{"formula": "titanium iridium silicide TiIrSi", "sg": "Pnma, #62", "case": "Ca in dilute solid solution", "xc": "r²SCAN", "Ca solution enthalpy [eV]": -0.15, "enthalpy of solution of Ca at saturation [eV]": 1.12, "misfit volume of Ca [Å^3]": 8.4}
{"formula": "niobium carbide Nb3C", "sg": "Pmmn, #59", "case": "Ca in dilute solid solution", "xc": "r²SCAN", "Ca solution enthalpy [eV]": 2.22, "enthalpy of solution of Ca at saturation [eV]": 2.22, "misfit volume of Ca [Å^3]": 7.4}
{"formula": "Nb-Re compound NbRe", "sg": "Cmmm, #65", "case": "Ca in dilute solid solution", "xc": "r²SCAN", "Ca solution enthalpy [eV]": 2.73, "enthalpy of solution of Ca at saturation [eV]": 2.73, "misfit volume of Ca [Å^3]": 3.5}
{"formula": "molybdenum silicide Mo3Si4", "sg": "I4/mmm, #139", "case": "Ca in dilute solid solution", "xc": "PBEsol", "Ca solution enthalpy [eV]": 2.62, "enthalpy of solution of Ca at saturation [eV]": 3.03, "misfit volume of Ca [Å^3]": 10.8}